clean Cu(111) surface, reaction Hf(NMe2)4 → C8H23HfN4* + H* (by C-H scission; Hf(NMe2)4 = tetrakis(dimethylamido)hafnium) at a full inhibitor layer of pivalic acid (bound by tBuCOOH → C5H9O2* + ½ H2; 3.4 per nm²), less one molecule per cell,, 1.48 nm² cell, gas at 10 Pa; transition-state theory on optB88-vdW//r2SCAN+rVV10 (remark: not checked against measurements; assumes that the H is carried off; no path to this product was searched; the inhibitors move aside, over an unknown barrier; with estimated vibrations); log10 of the net rate per site in s⁻¹, ignoring competing reactions (150 °C): -2.7; log10 of the net rate per site in s⁻¹, ignoring competing reactions (250 °C): -3.2; log10 of the net rate per site in s⁻¹, ignoring competing reactions (350 °C): -3.6